We ran DFT-r2SCAN on Cs2RbMg3H9 (R-3m) and found that its softest optical mode frequency at q = 0 (negative if unstable) is 56.63 cm-1.

When copper germanium sulfide (Cu2GeS3) (Cmc21, #36) is calculated with DFT-PBEsol, the softest optical mode frequency at q = 0 (negative if unstable) is 61.86 cm-1, the orientation-averaged phonon thermal conductivity at 300 K is 9.826 W/m-K and the isotopically pure lattice thermal conductivity κ_pure at 300 K, averaged over x, y and z is 9.952 W/m-K. Experimentally, Cu2GeS3 (high-temperature modification, F-43m) has a thermal conductivity of 1.2 W/(m K) (sample with excess chalcogen).

When MgYCu4 intermetallic (F-43m, #216) (on the lattice of MgYCo4) is calculated with DFT-r2SCAN, the softest optical mode frequency at q = 0 (negative if unstable) is 136.2 cm-1.

When aluminum arsenate (AlAsO4) (F-43m, #216) is calculated with DFT-PBEsol, the softest optical mode frequency at q = 0 (negative if unstable) is -112.6 cm-1, the one-third of the trace of the high-frequency dielectric tensor is 2.130, the long-wavelength refractive index n_∞ averaged over polarisation directions is 1.460 and the birefringence (n_e − n_o) is 0.000. In experiments on AlAsO4 (trigonal, P3121), the refractive index is 1.596 (at 589.6 nm).